Computed values

At the PBEsol ΔSCF on r2SCAN+rVV10 geometries level, a surface Hf atom (bonded to 6 O, and to F of the adsorbate; 1.9 Å below the adsorbate-free surface's top heavy atom) beside intact adsorbed hexafluorobutadiene on surface-hydroxylated m-HfO2(-111) (2.3 OH_t and 2.3 OH_br per nm²) (surface concentration Γ = 0.76 nm⁻²) (remark: its lab check passed, but had no case like this; a bond of the surface opens; less sure for a transition metal in a compound) shows a Hf 4f7/2 binding energy shift relative to the substrate peak of 0.19 eV.

At the HSE06 ΔSCF on r2SCAN+rVV10 geometries level, a Hf atom (in Cl2HHfS; bonded to 2 Cl and S, and to 2 O of the surface) of the adsorbed product of the step O-HfCl3* + H2S → O-HfCl2(SH)* + HCl (earlier: HfCl4 binds at O-H and loses Cl as HCl) on OH-terminated α-cristobalite SiO2(101) bearing 4.9 single Si–OH groups per square nanometer (surface concentration Γ = 0.61 nm⁻²) (remark: not checked against measurements; the product may have lower forms; less sure for a transition metal in a compound) shows an E_B(Hf 4f7/2) − E_B(Hf 4f7/2 of Hf bonded to 4 Cl in gas-phase HfCl4) of -1.28 eV.